DFT results

Task: estimate the DFT-PBEsol result for TiPbCSn (P3m1) (at 4 GPa).
Answer: volume 19.5 Å³ per atom